DFT results

hybrid DFT (HSE06) predicts that Sr2Au (space group Pnnm) (under biaxial strain of -1.2% in the (010) plane) (remark: without LO-TO splitting) has a highest zone-center phonon frequency of 127 cm⁻¹.

PET-MAD-S 1.6 (machine-learned potential) predicts that BaZn2SiGe (space group Imm2) (remark: without LO-TO splitting) has a highest zone-center phonon frequency of 256 cm⁻¹.

DFT (r2SCAN) predicts that NbWHfC3 (space group P3m1) (remark: without LO-TO splitting) has a highest zone-center phonon frequency of 742 cm⁻¹.

DFT (r2SCAN) gives dolomite-type SrMgC2O6 (remark: without LO-TO splitting) a highest zone-center phonon frequency of 1455 cm⁻¹.

PBEsol+D3(BJ) predicts that SrCuP (space group F-43m) (remark: without LO-TO splitting) has a highest zone-center phonon frequency of 290 cm⁻¹.

DFT (r2SCAN) gives Cd7S2Se2Te3 (space group R3m) (remark: without LO-TO splitting) a highest zone-center phonon frequency of 281 cm⁻¹.

PET-MAD-S 1.6 (machine-learned potential) predicts that Sr2NaLaIr (space group P4/mmm) (remark: without LO-TO splitting) has a highest zone-center phonon frequency of 152 cm⁻¹.

DFT (PBEsol) predicts that AlBAs2 (space group P-4m2) (remark: without LO-TO splitting) has a highest zone-center phonon frequency of 621 cm⁻¹.

rVV10 predicts that RhO2F6 (space group P-1) (at a pressure of 2 GPa) (remark: without LO-TO splitting) has a highest zone-center phonon frequency of 1576 cm⁻¹.

DFT (PBEsol) gives CuAu-ordered Ga2PAs (space group P-4m2) (remark: without LO-TO splitting) a highest zone-center phonon frequency of 343 cm⁻¹.

DFT (PBEsol) predicts that CaMgGa2 (space group Fm-3m) (remark: without LO-TO splitting) has a highest zone-center phonon frequency of 212 cm⁻¹.

SevenNet-l3i5 (machine-learned potential) predicts that ZrCuGe (space group P4/nmm) (remark: without LO-TO splitting) has a highest zone-center phonon frequency of 214 cm⁻¹.

DFT (PBEsol) gives Mo4Pt3Cu (space group Cmm2) (remark: without LO-TO splitting) a highest zone-center phonon frequency of 235 cm⁻¹.

DFT (PBEsol) gives Ba4ZnAl (space group P4/mmm) (remark: without LO-TO splitting) a highest zone-center phonon frequency of 178 cm⁻¹.

PET-MAD-S 1.6 (machine-learned potential) predicts that AgTlSiSe4 (space group I-4) (remark: without LO-TO splitting) has a highest zone-center phonon frequency of 399 cm⁻¹.

DFT (r2SCAN) gives Cs2SnClBr5 (space group I4mm) (on the lattice of Cs2GeClBr5) (remark: without LO-TO splitting) a highest zone-center phonon frequency of 273 cm⁻¹.

DFT (PBEsol) predicts that Li2CaSiS4 (space group I-42m) (remark: without LO-TO splitting) has a highest zone-center phonon frequency of 514 cm⁻¹.

DFT (PBEsol) predicts that MgTaPt2 (space group P4/mmm) (remark: without LO-TO splitting) has a highest zone-center phonon frequency of 296 cm⁻¹.

PET-OMat-S (machine-learned potential) predicts that B2 rhodium aluminide (+2% biaxial strain in (111), no Poisson relaxation) (remark: without LO-TO splitting) has a highest zone-center phonon frequency of 267 cm⁻¹.

Stillinger-Weber (force field) gives CdHgZnTe3 (space group Cm) (remark: without LO-TO splitting) a highest zone-center phonon frequency of 259 cm⁻¹.

DFT (PBEsol) gives ordered CdBr1.5Cl1.5 (space group C2) (remark: without LO-TO splitting) a highest zone-center phonon frequency of 268 cm⁻¹.

DFT (PBEsol) gives Y3GaN (space group Pm-3m) (remark: without LO-TO splitting) a highest zone-center phonon frequency of 450 cm⁻¹.

DFT (r2SCAN) gives AgAlGeSe4 (space group I-4) (remark: without LO-TO splitting) a highest zone-center phonon frequency of 362 cm⁻¹.

r²SCAN+D3(BJ) predicts that CdSn3O4 (space group Amm2) (+1% biaxial strain in the (001) plane) (remark: without LO-TO splitting) has a highest zone-center phonon frequency of 514 cm⁻¹.

MACE-MPA-0 (machine-learned potential) predicts that CaPdRuSi2 (space group I-4m2) (remark: without LO-TO splitting) has a highest zone-center phonon frequency of 340 cm⁻¹.

DFT (r2SCAN) predicts that Sc2Si2Se7 (space group C2/m) (remark: without LO-TO splitting) has a highest zone-center phonon frequency of 427 cm⁻¹.

DFT (PBEsol) predicts that Mg5ZnTe6 (space group P-31m) (+1% uniaxial strain along [0001]) (remark: without LO-TO splitting) has a highest zone-center phonon frequency of 284 cm⁻¹.

SevenNet-l3i5 (machine-learned potential) predicts that Mg2Pt3Si (space group R-3m) (remark: without LO-TO splitting) has a highest zone-center phonon frequency of 334 cm⁻¹.

SevenNet-0+D3(BJ) (machine-learned potential) gives KAlGeO4 (space group I-4) (in the unit cell of KAlSiO4) (remark: without LO-TO splitting) a highest zone-center phonon frequency of 892 cm⁻¹.

PET-OMAD-S (machine-learned potential) gives AgBiSF2 (space group Cmcm) (remark: without LO-TO splitting) a highest zone-center phonon frequency of 387 cm⁻¹.

DFT (PBEsol) predicts that Zr4W4Al3Ga (space group Amm2) (on the lattice of Zr4Nb4Al3Ga) (remark: without LO-TO splitting) has a highest zone-center phonon frequency of 345 cm⁻¹.

PET-MAD-S 1.6 (machine-learned potential) predicts that In3Al2P3As2 (space group R3m) (at a pressure of 6 GPa) (remark: without LO-TO splitting) has a highest zone-center phonon frequency of 471 cm⁻¹.